Computed values

We ran HSE on polar o-Hf0.5Zr0.5O2 with 3.12% of the cations replaced by Cd and 1.56% of the O sites left vacant as compensation (unstressed, one Zr16Hf15CdO63 special quasi-random structure, single-domain, long axis labelled 1, positive 3 along the polarization relative to the fluorite parent phase) (remark: not checked against measurements) and found that its piezoelectric charge coefficient (d33) is -1.2 pm/V, its piezoelectric charge coefficient (d31) is -3.5 pm/V, its piezoelectric charge coefficient (d32) is -2.2 pm/V, its piezoelectric charge coefficient (d15) is -3.2 pm/V, its piezoelectric charge coefficient (d24) is 6.4 pm/V and its film piezoelectric modulus d33,f under substrate clamping, along c is -2.89 pm/V.

When Ge-doped polar orthorhombic (Pca2_1) Hf0.5Zr0.5O2 with Ge on 6.25% of the cation sites and uncompensated vacancies on 1.56% of the O sites (unstressed, one Hf15Zr15Ge2O63 special quasi-random structure, single-domain, long axis labelled 1, positive 3 along the polarization relative to the fluorite parent phase) is calculated with HSE (remark: not checked against measurements), the piezoelectric charge coefficient (d33) is -2.1 pm/V, the piezoelectric charge coefficient (d31) is -5.0 pm/V, the piezoelectric charge coefficient (d32) is -1.7 pm/V, the piezoelectric charge coefficient (d15) is -7.2 pm/V, the piezoelectric charge coefficient (d24) is 8.1 pm/V and the film piezoelectric modulus d33,f under substrate clamping, along c is -3.83 pm/V.

We ran DFT-LDA on Ca/Sn co-substituted wurtzite GaN with cation-site fractions of 12.5% Ca and 12.5% Sn (unstressed single-domain crystal, disorder represented by a single Ga36Ca6Sn6N48 quasirandom cell) (remark: the same calculation in r2SCAN+rVV10 missed its lab check) and found that its piezoelectric charge coefficient (d33) is 6.0 pm/V, its piezoelectric charge coefficient (d31) is -2.8 pm/V, its piezoelectric charge coefficient (d15) is -4.7 pm/V and its film piezoelectric modulus d33,f under substrate clamping, along c is 4.03 pm/V.

We ran r²SCAN on wurtzite AlN with Mg on 12.5% of the cation sites and Zr on 12.5% of the cation sites (stress-free, one quasi-random Al36Mg6Zr6N48 cell, single domain) (remark: the same calculation in r2SCAN+rVV10 missed its lab check) and found that its piezoelectric charge coefficient (d33) is 14.4 pm/V, its piezoelectric charge coefficient (d31) is -5.2 pm/V, its piezoelectric charge coefficient (d15) is -2.5 pm/V and its film piezoelectric modulus d33,f under substrate clamping, along c is 9.49 pm/V.